First-principles data

At the BEEF-vdW level, Bi2Te3-type indium(III) telluride shows an enthalpy of formation of -0.24 eV/atom. In the lab, In2Te3 (cubic, F-43m) shows a formation enthalpy of -191 kJ/mol, or -0.396 eV/atom. According to MACE-MPA-0 (machine-learned potential), Sc₂BiSb (P-6m2, No. 187) has an enthalpy of formation of -0.81 eV/atom. According to r²SCAN+D3(BJ)-ATM, Zr₅Al₂Ge₃ (R-3m, No. 166) has an enthalpy of formation of -0.52 eV/atom. According to r²SCAN+D3(BJ), CH₄N₂Te (P2₁/c, No. 14) has an enthalpy of formation of -0.10 eV/atom. At the rev-vdW-DF2 level, Ti₂Al₂WRu₃ (P4mm, No. 99) (remark: doubtful: it includes the strain energy of another functional's geometry) shows an enthalpy of formation of -0.49 eV/atom. According to DFT (PBEsol), Mn₂CuIn₃ (P4/mmm, No. 123) has an enthalpy of formation of 0.19 eV/atom. At the SevenNet-l3i5 (machine-learned potential) level, BaAg2IrF8 (P2/m) shows an enthalpy of formation of -1.96 eV/atom. At the DFT (PBEsol) level, Zr2FeSi2 (C2/m) shows an enthalpy of formation of -0.93 eV/atom. According to HSE06 hybrid DFT, Li2Ta2SeS3 (P3m1) has an enthalpy of formation of -1.35 eV/atom. At the MS2 level, Lu₂ZnPtO₆ (C2/m, No. 12) (remark: doubtful: it includes the strain energy of another functional's geometry) shows an enthalpy of formation of -2.13 eV/atom. According to r²SCAN+rVV10, NbMnIrAl (F-43m, No. 216) has an enthalpy of formation of -0.56 eV/atom. At the DFT-LDA level, CrB₃ (R-3m, No. 166) (remark: doubtful: it includes the strain energy of another functional's geometry) shows an enthalpy of formation of -0.34 eV/atom.